Simulation summary

compound & theory & remark & result \\
\hline
Si$_{27.8}$B$_{7.9}$Al$_{5.8}$O$_{23.4}$N$_{35.1}$ glass & r²SCAN & a learned potential made the glass & static dielectric constant 6.46 \\
amorphous Fe73B27 & r²SCAN & a learned potential made the glass & dens. 7.219 g/cm3; average coordination number Z 12.0; average distance between bonded atoms 2.426 Å; per-atom formation energy -0.0131 eV atom⁻¹ \\
amorphous Si82P18 oxide & r²SCAN+rVV10 & a learned potential made the glass & dens. 2.310 g/cm3; tensile modulus 62.3 GPa; mean number of nearest neighbours around a cation 4.03; average distance between bonded atoms 1.609 Å; per-atom formation energy -2.81 eV atom⁻¹ \\
molybdenum-cobalt-tungsten-boron glass (44 at.% Mo, 10 at.% Co, 6 at.% W and 40 at.% B) & r²SCAN & a learned potential made the glass & dens. 9.306 g/cm3; average distance between bonded atoms 2.522 Å; per-atom formation energy -0.0862 eV atom⁻¹ \\
Si$_{17.5}$Y$_{13.6}$B$_{7.8}$O$_{48.8}$N$_{12.2}$ glass & r²SCAN & a learned potential made the glass & static dielectric constant 9.82 \\
arsenic-antimony-tellurium-selenium glass (5 at.% As, 35 at.% Sb, 25 at.% Te and 35 at.% Se) & r²SCAN+rVV10 & a learned potential made the glass & dens. 5.444 g/cm3; tensile modulus 20.5 GPa; average coordination number Z 2.55; average distance between bonded atoms 2.723 Å; per-atom formation energy -0.0956 eV atom⁻¹ \\
amorphous Ge21Te70Se9 & r²SCAN+rVV10 & a learned potential made the glass & dens. 5.331 g/cm3; tensile modulus 19.4 GPa; average coordination number Z 2.50; average distance between bonded atoms 2.667 Å; per-atom formation energy 0.0423 eV atom⁻¹ \\
germanium-silicon-sulfur glass (36 at.% Ge, 19 at.% Si and 45 at.% S) & r²SCAN+D3 & a learned potential made the glass & ΔE$_{form}$ -0.240 eV atom⁻¹ \\
germanium-tellurium-selenium glass (18 at.% Ge, 69 at.% Te and 13 at.% Se) & r²SCAN+rVV10 & a learned potential made the glass & dens. 5.290 g/cm3; tensile modulus 17.9 GPa; average coordination number Z 2.48; average distance between bonded atoms 2.661 Å; per-atom formation energy 0.0373 eV atom⁻¹ \\
amorphous La91Hf9 oxide & r²SCAN+rVV10 & a learned potential made the glass & dens. 6.487 g/cm3; tensile modulus 82.2 GPa; mean number of nearest neighbours around a cation 6.35; average distance between bonded atoms 2.425 Å; per-atom formation energy -3.67 eV atom⁻¹ \\
amorphous As50Ge11Te39 & r²SCAN with HSE06's shift & a learned potential made the glass; this method failed a lab check: Tauc gap, between like materials & computed Tauc-plot optical bandgap 0.755 eV \\
amorphous Si62B23Al15 oxide & r²SCAN with HSE06's shift & a learned potential made the glass & computed Tauc-plot optical bandgap 7.54 eV; refractive index n at λ = 633 nm 1.484 \\
germanium-tellurium-selenium glass (13 at.% Ge, 37 at.% Te and 50 at.% Se) & r²SCAN & a learned potential made the glass & static dielectric constant 17.6 \\
germanium-antimony-tellurium-selenium glass (21 at.% Ge, 13 at.% Sb, 26 at.% Te and 40 at.% Se) & r²SCAN with HSE06's shift & a learned potential made the glass & refractive index n at λ = 1550 nm 3.162 \\
germanium-arsenic-selenium glass (17 at.% Ge, 20 at.% As and 63 at.% Se) & r²SCAN with HSE06's shift & a learned potential made the glass & refractive index n at λ = 1550 nm 2.621 \\
arsenic-tellurium glass (26 at.% As and 74 at.% Te) & r²SCAN+rVV10 & a learned potential made the glass & dens. 5.498 g/cm3; tensile modulus 18.9 GPa; average coordination number Z 2.37; average distance between bonded atoms 2.715 Å; per-atom formation energy 0.119 eV atom⁻¹ \\
amorphous Fe75B10Co10C5 & r²SCAN & a learned potential made the glass & dens. 7.539 g/cm3; average coordination number Z 12.2; average distance between bonded atoms 2.500 Å; per-atom formation energy 0.0958 eV atom⁻¹ \\
B$_{0.562}$N$_{0.437}$:H glass (20 at.% H, 2.505 g/cm3) & r²SCAN+rVV10 & a learned potential made the glass & tensile modulus 326 GPa; average coordination number Z 3.68; average distance between bonded atoms 1.552 Å; per-atom formation energy -0.595 eV atom⁻¹; hydrostatic stress (compression positive) 6.7 GPa \\
amorphous Si20Ge5Te45Se30 & r²SCAN with HSE06's shift & a learned potential made the glass & refractive index n at λ = 1550 nm 2.934 \\
silicon-antimony-tellurium glass (18 at.% Si, 50 at.% Sb and 32 at.% Te) & r²SCAN with HSE06's shift & a learned potential made the glass & refractive index n at λ = 1550 nm 5.098 \\
amorphous Zn50W20Si19Ge11 oxide & r²SCAN & a learned potential made the glass & static dielectric constant 9.54 \\
(Hf$_{0.69}$Si$_{0.31}$)O$_2$ glass & r²SCAN+rVV10 & a learned potential made the glass & dens. 7.110 g/cm3; tensile modulus 116 GPa; mean number of nearest neighbours around a cation 5.57; average distance between bonded atoms 1.994 Å; per-atom formation energy -3.46 eV atom⁻¹ \\
germanium-antimony-selenium glass (11 at.% Ge, 29 at.% Sb and 60 at.% Se) & r²SCAN+rVV10 & a learned potential made the glass & dens. 4.949 g/cm3; tensile modulus 18.9 GPa; average coordination number Z 2.57; average distance between bonded atoms 2.562 Å; per-atom formation energy -0.187 eV atom⁻¹ \\
silicon-tellurium glass (36 at.% Si and 64 at.% Te) & r²SCAN & a learned potential made the glass & static dielectric constant 9.70 \\